Compound & Symmetry & Method & Result \\
\hline
Ce3Os4Ge13 & P42mc, no. 105 & DFT (r2SCAN) & Fermi-level DOS including spin-orbit effects 0.53 per eV per atom \\
Hf2Zn3Ga & Pmm2 & DFT (r2SCAN) & Fermi-level DOS including spin-orbit effects 0.39 per eV per atom \\
SrSnSb & Cmcm, no. 63 & r2SCAN+rVV10 & Fermi-level DOS including spin-orbit effects 0.60 per eV per atom \\
Y2CuAu & Fm-3m, no. 225 & DFT (r2SCAN) & Fermi-level DOS including spin-orbit effects 0.47 per eV per atom \\
YRh4Sn3 & R-3m, no. 166 & DFT (r2SCAN) & Fermi-level DOS including spin-orbit effects 0.43 per eV per atom \\
Ir7Zn5B3 & Pmma, no. 51 & DFT (r2SCAN) & Fermi-level DOS including spin-orbit effects 0.29 per eV per atom; atomisation energy per atom including spin-orbit effects 5.01 eV/atom \\
La5Tl3 & I4/mcm & DFT (r2SCAN) & Fermi-level DOS including spin-orbit effects 0.94 per eV per atom \\
Y3GeTe2 & P-3m1, no. 164 & r2SCAN+rVV10 & Fermi-level DOS including spin-orbit effects 0.31 per eV per atom \\